Calculated properties

## non-crystalline niobium lanthanum oxide (Nb$_{0.6}$La$_{0.4}$O$_{2.1}$)
DFT-r2SCAN results
remark: a learned potential made the glass
total dielectric constant (electronic + ionic): 24.1